{"formula": "AgY2TlS4", "sg": "Cmcm", "xc": "r²SCAN", "avg. Bader charge (Tl) [e]": 0.65, "avg. Bader charge (Ag) [e]": 0.29, "avg. Bader charge (Y) [e]": 2.04, "avg. Bader charge (S) [e]": -1.25}
{"formula": "Mn3CrV2", "sg": "P4/mmm", "xc": "r²SCAN", "imaginary part of the interband dielectric function at 0.5 eV": 35, "imaginary part of the interband dielectric function at 0.75 eV": 15, "imaginary part of the interband dielectric function at 1 eV": 10, "imaginary part of the interband dielectric function at 1.25 eV": 17, "imaginary part of the interband dielectric function at 1.5 eV": 20, "imaginary part of the interband dielectric function at 2 eV": 20}
{"formula": "AlYTe2", "sg": "Pm", "xc": "r²SCAN+rVV10", "ΔEf [eV/atom]": -1.08}
{"formula": "SnNi2Dy2", "sg": "P4/mbm", "xc": "r²SCAN", "Dy 5d PDOS at EF (states/eV/Dy atom)": 0.57, "Ni 3d PDOS at EF (states/eV/Ni atom)": 0.37, "Sn 5s PDOS at EF (states/eV/Sn atom)": 0.027, "Sn 5p PDOS at EF (states/eV/Sn atom)": 0.38}
{"formula": "Ga4Pt2Zr3", "sg": "C2/m", "xc": "r²SCAN", "ΔEf [eV/atom]": -0.87}
{"formula": "NbMnB4", "sg": "Pbam", "xc": "r²SCAN", "calculated band gap [eV]": 0.00}
{"formula": "SnGa2Rh5La2", "sg": "P4/mbm", "xc": "r²SCAN", "mean Bader basin volume V_Bader of La [Å3]": 19.4, "mean Bader basin volume V_Bader of Rh [Å3]": 19.5, "mean Bader basin volume V_Bader of Ga [Å3]": 12.2, "mean Bader basin volume V_Bader of Sn [Å3]": 20.0}
{"formula": "Mg2AgGa2", "sg": "P4/mbm", "xc": "r²SCAN", "ΔEf [eV/atom]": -0.13}